Formula	Case	Theory	Remark	Result
otherwise H-covered Si(001)-2×1	reaction SiH3CH3(g) → SiH2CH3* + H* (dissociative adsorption; SiH2CH3 goes to the Ge atom and H to the Si atom) at the two atoms of one dimer (bare Si and bare Ge), 2.36 nm² cell	transition-state theory on ωB97M-V//r2SCAN+rVV10 with a CCSD(T) cluster correction	r2SCAN+rVV10 missed its lab check on barriers	log10(rate/s⁻¹) per free site from the gas at 1 Torr, 400 °C 1.9; log10(rate/s⁻¹) per free site from the gas at 1 Torr, 600 °C 1.9; log10(rate/s⁻¹) per free site from the gas at 1 Torr, 800 °C 1.9; log10(rate/s⁻¹) per free site from the gas at 1 Torr, 1000 °C 2.0; lg(k/s⁻¹), adsorbed state → TS, at 400 °C 8.9; lg(k/s⁻¹), adsorbed state → TS, at 600 °C 9.6
aqueous [Sc(C2O4)(H2O)5]⁺	capped trigonal prismatic, singlet, ligand bound by 2 carboxyl O; ligand, in any protonation state: oxalate	ωB97M-V/SMD//B3LYP-D4 with no outer waters	-	IAO partial charge of Sc 1.47 e; intrinsic atomic orbital charge on the oxalate ligand -1.41 e; ⟨q$_{IAO}$⟩ of the H₂O ligands 0.19 e; most positive H atomic charge (IAO) 0.445 e
clean monoclinic HfO$_{2}$($\bar{1}$11) slab	C atom (in C4F5; bonded to 2 C and F) of reacted hexafluorobutadiene (split into C4F5 (on Hf and O) and F (on Hf)), surface concentration Γ = 0.76 nm⁻²	r2SCAN on r2SCAN+rVV10 geometries	other products may be lower; less sure, as electrons probably drifted into a level that the hole pulls down	Q$_{Bader}$ of C (final state, incl. core-hole charge) -0.51 e; extra electrons in the adsorbate's Bader volumes with the core hole relative to the ground state (overestimate of charge transfer) 0.20
CH$_{3}$CH$_{2}$CH$_{3}$* -> CH$_{3}$CH$_{2}$CH$_{2}$* + H* on δ-Ni$_{2}$Si(100) with Ni termination, in the b < a < c setting	-	rev-vdW-DF2	-	TS C···H distance (bond cleavage) 1.69 Å; magnitude of the TS imaginary frequency with the slab atoms held fixed 875 cm⁻¹; Bader charge on the adsorbate in the transition state (net) -0.12 e; zero-point energy contribution to the forward activation barrier -0.15 eV
reaction Ru(C2H5)Cp(CO)* → Ru(C2H5)(CO)* + (Cp)* on Ru(10-11)	-	harmonic transition-state theory on RPBE//rev-vdW-DF2	a bond is so stretched that an adsorbate may be little more than its pieces; the barrier may be far too high, as the path may not begin at the reactant's lowest pose; the path may not begin at the reactant's pose	lg(k$_{fwd}$/s⁻¹) at 200 °C 0.9; lg(k$_{fwd}$/s⁻¹) at 300 °C 2.9; lg(k$_{fwd}$/s⁻¹) at 400 °C 4.3
SiO$_{2}$ on Si$_{0.75}$Ge$_{0.25}$(110) pseudomorphic to Si	O atom (bonded to 2 Si at 1.61 Å with an angle of 142°; 4.1 Å from the defect's centre; 3.6 Å into the amorphous SiO2 from the interface) at a Si dangling bond (backed by three O) (charge 0; spin moment 1 μB; 4.3 Å into the amorphous SiO2 from the interface) in a stack	PBEsol ΔSCF on HSE06 geometries	atoms' shifts narrowly missed their lab check; one small model of the interface; the mean of any spin-split line	ΔE$_{B}$(O 1s) referenced to the average line position inside the a-SiO$_{2}$ layer without the defect -0.15 eV
amorphous InGaZnO4 (cooled at 3 K/ps)	O atom (neighbours Ga at 1.94 Å (which has 5 O), Zn at 2.01 Å (4 O), In at 2.06 Å (4 O); 2.79 Å from the defect) at an O vacancy (charge 0; the missing O was bonded to 1 Ga and 2 Zn; nearest metals Ga at 1.4 Å, Zn at 1.8 Å, Zn at 1.9 Å, Ga at 2.9 Å and Ga at 3.0 Å)	HSE06 ΔSCF on r2SCAN geometries	not checked against measurements; a learned potential made the glass	ΔE$_{B}$(O 1s) with respect to the pristine-film O average -0.81 eV
Hf$_{0.5}$Zr$_{0.5}$O$_{2}$ + 6.25 at.% Dy (cation basis), orthorhombic Pbca, antipolar, with 1.56% of O sites empty to balance the dopant charge	σ = 0, single SQS configuration, Hf$_{15}$Zr$_{15}$Dy$_{2}$O$_{63}$	r2SCAN+rVV10	not checked against measurements	min(a$_{pc}$, b$_{pc}$, c$_{pc}$) 5.029 Å; intermediate axis length of the pseudocubic unit cell 5.095 Å; length of the longest pseudocubic cell edge 5.255 Å
bare TiSi$_{2}$(001) in the C54 phase	reaction MoCl5 → MoCl4* + Cl* at a full inhibitor layer of trimethoxy(propyl)silane (bound by Si(nPr)(OMe)3 → SiC5H13O2* + CH3O*; 1.3 per nm²), less one molecule per cell,, 10 Pa gas pressure, 1.57 nm² cell	transition-state theory on optB88-vdW//r2SCAN+rVV10	not checked against measurements; from a constrained structure, not a true saddle; the product can fall back, so it assumes a further step that takes 1 s; the slab has a lower form; with estimated vibrations	log10(net TOF / s⁻¹) at 250 °C, without competing reactions 3.1; log10(net TOF / s⁻¹) at 400 °C, without competing reactions 2.9; log10(net TOF / s⁻¹) at 550 °C, without competing reactions 2.7
amorphous multicomponent oxide with In, Ga and Zn cations in a mole ratio of 3:1:1	O atom (neighbours Zn at 2.08 Å (which has 4 O), In at 2.12 Å (5 O), In at 2.16 Å (4 O), In at 2.19 Å (6 O); 2.91 Å from the defect) at an O vacancy (charge +1; the missing O was bonded to 3 In and 1 Ga; nearest metals Ga at 1.7 Å, In at 2.2 Å, In at 2.5 Å, In at 2.9 Å and In at 3.4 Å)	HSE06 on r2SCAN geometries	not checked against measurements; a learned potential made the glass; this form is never the stable one in HSE06	¹⁷O isotropic hfcc -42.5 MHz; ¹⁷O hyperfine tensor eigenvalue closest to zero -31.8 MHz; intermediate-magnitude ¹⁷O A-tensor principal component -32.1 MHz; largest-magnitude principal value of the ¹⁷O hyperfine tensor -63.5 MHz
near-interfacial V_O in an amorphous ZrO$_{2}$/Al$_{2}$O$_{3}$ bilayer, both layers amorphous	3-coordinated site (all Al) in amorphous Al$_{2}$O$_{3}$, 5.2 Å away from interface 2	HISS	one site in one model; a lower structure may be missing; the same calculation in HSE06 missed its lab check	thermodynamic charge-state transition energy (+2/0) measured from the valence band top of amorphous ZrO$_{2}$ 4.45 eV
Pd_Te defect in a free-standing 2H-MoTe$_{2}$ monolayer	-	rev-vdW-DF2	-	stable charge state at midgap Fermi level 0.00 e